DFT results

[hybrid DFT (HSE06)] (110) TiNb₂Mo₃ surface in #123, 4.5 Å thick film: calculated band gap = 0.0 eV
[hybrid DFT (HSE06)] La₃GaO in #123, neutral Ga vacancy defect, cell size N_atoms = 25: electronic density of states near the Fermi level (within about 0.4 eV) = 0.725 states/eV per atom
[hybrid DFT (HSE06)] NbRhPt₃, thin (001)-oriented layer, approximately 8 Å in thickness, {110}-oriented in the parent tetragonal frame, vanadium in place of the outermost niobium: workfunction = 5.1 eV
[DFT (PBEsol)] Cu₆SnWSe₈ in #216, Mn at the Cu position, 1 out of 24: net spin magnetic moment per cell = 3.92 Bohr magnetons, largest on-site spin moment = 3.493 Bohr magnetons
[GW (G0W0@r2SCAN)] (001) Al₂V₂O₇ surface in #15, 4.8 Å thick film: calculated band gap = 3.3 eV
[PET-OMat-S (machine-learned potential)] ordered In₀.₈Al₀.₂P₀.₆Sb₀.₄ in #119: c44 = 34.66 GPa, ν (Hill average) = 0.278, empirically predicted hardness HV = 3.957 GPa, isotropic aggregate VP = 4.258 km/s, S-wave velocity of the polycrystalline material = 2.360 km/s, Debye characteristic temperature from elastic data = 254.7 K
[PBEsol+DMFT] MnS₂ in #166, ultrathin sheet, 1-layer slab: largest long-lived d-shell local moment in the paramagnetic state = 2.794 Bohr magnetons, maximum equal-time d-shell moment = 3.090 Bohr magnetons
[DD-RSH-CAM] MgGeAs₂ in #122: calculated maximum bandgap in the neighbourhood of the Fermi energy = 1.573 eV, calculated highest occupied to lowest unoccupied eigenvalue gap = 1.573 eV
[DFT (r2SCAN)] Sr₂ScPd₇P₃ in #119, neutral P vacancy defect (5-fold site), supercell size: 26 atoms, reference: pure elements: E_f = 2.5 eV
[DFT (PBEsol)] Sc2Se2Te in Immm: unit cell dimension a = 3.910 angstrom, unit-cell parameter b = 5.320 angstrom, lattice constant c = 12.40 angstrom, density = 4.833 g/cm3, nearest-neighbor distance averaged over all atoms = 2.707 angstrom, avg. distance from Sc to its 6 NNs = 2.737 angstrom
[DFT (PBEsol)] Pd7Au6Sn3 in P4/mmm, neutral C interstitial, 32-atom cell, from the pure elements (remark: doubtful: the cell's symmetry or starting geometry may have kept it from a lower structure): E_f = 4.4 eV
[MS0] Co₃Ni in #194, W at the Ni position, 1 out of 6 (remark: doubtful: it includes the strain energy of another functional's geometry): ΔE_sub = 1.1 eV
[DFT (PBEsol)] OII-HfO₂, Au at the Hf position, 1 out of 8: net spin magnetic moment per cell = 1 Bohr magnetons, largest on-site spin moment = 0.282 Bohr magnetons
[hybrid DFT (HSE06)] Ga₂AlBP₄ in #156: calculated maximum bandgap in the neighbourhood of the Fermi energy = 1.440 eV, calculated highest occupied to lowest unoccupied eigenvalue gap = 1.440 eV
[SCAN] Hf₂Cr₃Al in #166, neutral Al-on-Hf antisite defect, supercell size: 24 atoms, reference: pure elements (remark: doubtful: it includes the strain energy of another functional's geometry): E_f = 0.4 eV
[DFT (PBEsol)] (010) V₂FePt₃ surface in #65, 22.6 Å thick film (remark: not the ground state; doubtful): workfunction = 4.9 eV
[DFT (r2SCAN)] Zr₄IrGa in #124, neutral Zr vacancy defect, cell size N_atoms = 24: mean outward relaxation of the nearest neighbours around the defect = -0.038 angstrom, maximum host-atom displacement = 0.753 angstrom
[DFT (PBEsol)] FrCsMn₂Br₆ in #187 (remark: not the ground state): net spin moment = 1.0 Bohr magnetons per atom
[DFT (PBEsol)] Ta₂CN in #187, neutral C vacancy defect, supercell size: 36 atoms, reference: pure elements: E_f = 1.9 eV
[DFT (r2SCAN)] Pt₂AlIn₂ in #8: electronic density of states near the Fermi level (within about 0.4 eV) = 0.211 states/eV per atom, Pt₂In₃–Pt₂Al₃ mixing energy (P-3m1 endmembers as reference) = 82.21 meV per atom
[DFT (PBEsol)] ZrSnO4 in I-4m2, (100) surface, 5.9 Å film: ionisation energy = 6.4 eV
[DFT (r2SCAN)] (110) LaY₂In₃ surface in #123, 8.0 Å thick film (remark: doubtful: the cells may differ in a second way, such as a distortion that only some of them made, so their differences needn't come from the stated change): workfunction = 3.6 eV
[DFT (r2SCAN)] (100) MgIn₂Ga₂ surface in #127, 10.8 Å thick film: surface energy per unit area = 0.6 J m-2
[HISS] SrCaMgP2, (110) film, about 8 Å thick (on the ordered crystal's own axes): ionisation energy = 3.5 eV